Simulation summary

NbW(111) surface (Fd-3m), 11.1 Å slab
functional: HISS
workfunction: 3.52 eV